DFT results

Zr2PtPdGa2 (P-6m2), neutral Ga vacancy (next to 3 Pt), 36-atom cell by r2SCAN → average outward movement of the atoms coordinating the defect site 0.061 angstrom, maximum change in position of a host atom 0.211 angstrom
monoclinic ordered Cd$_{0.5}$Hg$_{0.5}$S$_{0.5}$Te$_{0.5}$ (Pm), V$_{Cd}^{0}$ defect (next to 2 S and 2 Te), supercell size: 24 atoms by r2SCAN → average outward movement of the atoms coordinating the defect site -0.187 angstrom, maximum change in position of a host atom 0.406 angstrom